When Y6C3Cl5 [C2/m] is calculated with r2SCAN meta-GGA, the unscreened plasma energy of free electrons is 2.13 eV, the least unscreened plasma energy over polarisations is 0.63 eV, the lowest plasmon is 1.02 eV, the width of clear window above plasmon is 0.37 eV, the sunlight absorbed by an opaque piece is 74 % and the daylight through a 10 nm film is 63 %. We ran r2SCAN meta-GGA on Pd2CuGe4 [R-3m] and found that its nearest neighbours (Pd–Ge) is 2.51 Å and its nearest neighbours (Cu–Ge) is 2.55 Å. We ran r2SCAN+rVV10 on orthorhombic PdN2Se [No. 63] and found that its unscreened plasma energy of free electrons is 2.36 eV, its least unscreened plasma energy over polarisations is 0.01 eV, its lowest plasmon is 12.69 eV, its interband onset is 0.78 eV, its sunlight absorbed by an opaque piece is 71 % and its daylight through a 10 nm film is 68 %. We ran r2SCAN meta-GGA on RhNb3(PO4)6 [R3] and found that its nearest neighbours (P–O) is 1.49 Å, its nearest neighbours (Nb–O) is 1.94 Å and its nearest neighbours (Rh–O) is 2.00 Å. We ran r2SCAN meta-GGA on LaPt2B [P6222] and found that its elastic constant (C11) is 197 GPa, its elastic constant (C12) is 121 GPa, its elastic constant (C13) is 111 GPa, its elastic constant (C33) is 159 GPa and its elastic constant (C44) is 33.8 GPa. When monoclinic Cd2(AsO4)F [No. 15] is calculated with r2SCAN meta-GGA, the electron mass (at 17° from a) is 0.35 m_e and the electron mass (across that direction) is 0.33 m_e. When orthorhombic Cu(O2)F [No. 31] is calculated with HSE06 hybrid DFT, the sizes of the largest moments within atomic spheres (Cu) is 0.70 μB and the sizes of the largest moments within atomic spheres (O) is 0.36 μB. When WIr5Ga4 [P4/mmm] is calculated with r2SCAN meta-GGA, the electrons per atom (filled shells, W 5d) is 4.8, the band centre from the Fermi level (filled shells, W 5d) is -3.50 eV, the electrons per atom (filled shells, Ir 5d) is 8.0, the band centre from the Fermi level (filled shells, Ir 5d) is -3.46 eV, the electrons per atom (filled shells, Ga 4s) is 1.0 and the band centre from the Fermi level (filled shells, Ga 4s) is -8.51 eV.